- BrCl14Sb3 (space group I4/m): HSE06 (remark: doubtful) hole effective mass (harmonic mean over directions) 5.898 m₀
- Al4As4InSb (space group I-4m2), +2.4% equibiaxial strain in (001), other strain components zero: r2SCAN electron effective mass m* 0.10 m₀